compound  system  functional  remark  result
H interstitial in the interfacial region of HfO2 on In-terminated (001) InAs  0.8 Å into the amorphous HfO2 from interface 1, the upper cation-terminated (001) face of InAs against HfO2, bonded to 1 O at charge +1, bonded to 1 Hf + 1 In at charge -1  DFT-HSE06  one site in one model; one charge is only metastable; this method missed its lab check  (+1/-1) charge transition level above the VBM of InAs 1.32 eV; E_C − E_t (+1/-1, InAs) -1.08 eV; +1/-1 CTL referenced to the VBM of amorphous HfO2 3.75 eV; E_c − E(+1/-1), amorphous HfO2 1.81 eV
an As vacancy with added H near the interface of Al2O3 on In-terminated InAs(001)  2.0 Å into the InAs from interface 1, the upper cation-terminated (001) face of InAs against Al2O3  DFT-r2SCAN  one site in one model; one charge is only metastable; includes a wider rearrangement of the stack; its depth differs with its charge; the same calculation in HSE06 missed its lab check  (+2/+1) charge transition level above the VBM of InAs 0.54 eV; (+1/0) charge transition level above the VBM of InAs 0.03 eV; (0/-1) charge transition level above the VBM of InAs 0.95 eV